Simulation summary

beta-Si3N4 (0001) with 6.0 OH and 6.0 NH groups per nm², reaction OH* + BuSH → SBu* + H2O (BuSH = butanethiol), 1.50 nm² cell, gas at 10 Pa by transition-state theory on optB88-vdW//r2SCAN+rVV10 (remark: not checked against measurements; the slab has a lower form) -> Arrhenius activation energy for product desorption into the gas phase at 250 °C 0.39 eV, log10(k_des/s⁻¹) of the gaseous product at 250 °C 12.3
methylated amorphous SiO2 (a model of SiOCH), with 2.8 Si-CH3 and 1.4 OH per nm², reaction O-H* + Hf(NMe2)4 → O-Hf(NMe2)3* + HNMe2 (Hf(NMe2)4 = tetrakis(dimethylamido)hafnium) at a full inhibitor layer of acetic acid (bound by AcOH + OH* → C2H3O2* + H2O; 0.7 per nm²), 1.45 nm² cell, gas at 10 Pa by transition-state theory on ωB97M-V//r2SCAN+rVV10 (remark: not checked against measurements; one patch of a glass that a learned potential made; the slab may have a lower form; with estimated vibrations) -> Arrhenius activation energy for product desorption into the gas phase at 250 °C 0.70 eV, log10(k_des/s⁻¹) of the gaseous product at 250 °C 10.9